Computed values

sulvanite Cu3NbTe4 (P-43m) / r²SCAN and r²SCAN+rVV10 / highest polar LO phonon frequency: 265 cm-1
orthorhombic FeHfF6 (Immm) / PBEsol+U / highest polar LO phonon frequency: 613 cm-1
monoclinic Sr2Cu2ZrS5 (C2/m) / r2SCAN / highest polar LO phonon frequency: 339 cm-1
monoclinic BiTaF8 (P2_1/m) / r²SCAN and r²SCAN+rVV10 / highest polar LO phonon frequency: 727 cm-1
KIn(C2O4)2·4H2O (I41/a) / r²SCAN and r²SCAN+rVV10 / highest polar LO phonon frequency: 3671 cm-1
monoclinic Ag2HgGeTe3S (Cm) / r²SCAN and r²SCAN+rVV10 / highest polar LO phonon frequency: 375 cm-1
Hf(AsO4)F (C2/m) / r2SCAN / highest polar LO phonon frequency: 1056 cm-1
triclinic KSbSe2 (P-1) / r²SCAN and r²SCAN+rVV10 / highest polar LO phonon frequency: 237 cm-1
monoclinic perovskite BiMnO3 (C2/c) / r²SCAN+U and PBEsol+U / highest polar LO phonon frequency: 607 cm-1
orthorhombic CsSm2CuSe4 (Cmcm) / r²SCAN and r²SCAN+rVV10 / highest polar LO phonon frequency: 214 cm-1
orthorhombic CaTi2O2(PO4)2 (Fdd2) / r2SCAN / highest polar LO phonon frequency: 1143 cm-1
monoclinic BaVS3 (Cc) / r²SCAN and HSE06 / highest polar LO phonon frequency: 498 cm-1